Calculated properties

With HSE06, we obtain for CsKNa2Te2 (C2/m) a theoretical largest gap near E_F of 2.814 eV and a theoretical energy gap between occupied and unoccupied states of 2.814 eV.

Calculations on Ba at the Rb position (BaRb) in Ag2Rb2Se2Te2Zr (C2) (1 of 8 replaced) with HSE06 yield a theoretical largest gap near E_F of 1.791 eV, a theoretical energy gap between occupied and unoccupied states of 0.383 eV and a maximum site-projected spin moment of 0.344 μ_B.

Experimentally, undoped Mg2SiO4 (forsterite, Pnma) has a band gap of 8.7 eV (300 K, normal-incidence specular reflectance). Calculations on Sn at the Si position (SnSi) in dimagnesium silicate (P-3m1) (25% Sn substitution) with HISS yield a theoretical largest gap near E_F of 6.202 eV and a theoretical energy gap between occupied and unoccupied states of 6.202 eV.

With HSE06, we obtain for H5PtRb3 (P4/mbm) a theoretical largest gap near E_F of 3.707 eV and a theoretical energy gap between occupied and unoccupied states of 3.707 eV.